Calculated properties

According to r²SCAN+U, ZnCoSi2O6 (Pbca) has a distance to the next valence band of its spin of 0.00 eV.
At the r²SCAN+U level, Bi2NiZrO6 (P21/c) shows a distance to the next valence band of its spin of 0.00 eV.
According to r²SCAN+U, Cs2ZnNiF6 (R-3m) has a distance to the next valence band of its spin of 0.02 eV.
At the r2SCAN level, PuPtPb$_2$O$_6$ (C2/m, #12) shows a distance to the next valence band of its spin of 0.19 eV.
According to r²SCAN+rVV10, PaNa$_2$Cl$_6$ (P4$_2$/mnm, #136) has a distance to the next valence band of its spin of 0.00 eV and a distance to the valence top of the other spin of 2.84 eV.
According to r²SCAN+U, Cr$_3$Na$_3$GeO$_8$ (R$\bar{3}$m, #166) has a distance to the next valence band of its spin of 0.03 eV.
According to r²SCAN+U, CoCaSi$_2$O$_6$ (C2/c, #15) has a distance to the next valence band of its spin of 0.05 eV.
According to r²SCAN+U, iron oxyfluoride (Pmn2$_1$, #31) has a distance to the next valence band of its spin of 0.07 eV.